* Zr3SnO8 (C2/m): r2SCAN avg. NN distance at the Zr site (6 neighbors) 2.106 Å
* HgIn₂Te₄ (Aem2): LDA (remark: doubtful: it includes the strain energy of another functional's geometry) ΔE relative to the I4̄ configuration 9.084 meV atom⁻¹
* Al3NPSb (P3m1), +3% uniaxial strain along [11-20]: PBEsol a 3.678 Å, c lattice constant 9.635 Å, crystal density 3.576 g/cm3, average nearest-neighbor distance 2.169 Å, minimum distance from Al to its nearest neighbors 1.861 Å, maximum first-shell Al–neighbour separation r_max 2.379 Å
* HfNbCo₂Si₂ (Pmc2₁): SevenNet-0 (machine-learned potential) lowest zone-center optical phonon frequency (negative if imaginary) 89.89 1/cm
* HgMg₃S₄ (Cm): SevenNet-0 (machine-learned potential) volume per atom 24.1 A^3/atom
* Ag₃Cu₃Sn₂ (Pmm2), (100) in-plane biaxial strain of +1.5%, no out-of-plane cell relaxation: PBE density of states within about 0.2 eV of the Fermi energy 0.299 states/eV per atom, avg. in-plane stress (+ = tension) 2.357 GPa
* CdZnTe₂ (Pmn2₁), +1% isotropic strain within the (001) plane: r2SCAN maximum first-shell Zn–neighbour separation r_max 2.702 Å, εzz (z normal to the (001) plane) -0.654 %
* Cs2Ge2Cl3Br3 (Cm): LDA minimum distance from Cs to its nearest neighbors 3.627 Å, maximum first-shell Cs–neighbour separation r_max 3.841 Å